Calculated properties

Task: estimate the r2SCAN ΔSCF on r2SCAN+rVV10 geometries result for a surface O atom (bonded to Si, and to Sb of the adsorbate; 0.1 Å below the adsorbate-free surface's top heavy atom) beside reacted Sb(NMe2)3 (turned into C6H19N3Sb (with H from the slab, on O)) on α-cristobalite SiO2 (101) with silanol number αOH = 4.9 nm⁻² (single silanols) (θ = 0.61 nm⁻²) (remark: its lab check passed, but had no case like this; other products may be lower; less sure, as electrons probably drifted into a level that the hole pulls down).
Answer: core-level O 1s binding energy (from the vacuum level of the adsorbate-free surface, calibrated to one measured line) 535.62 eV, core-level O 1s binding-energy shift (relative to the substrate's own line) -2.35 eV and final-state (screening) part of the O 1s shift (relative to the substrate's own line) -0.85 eV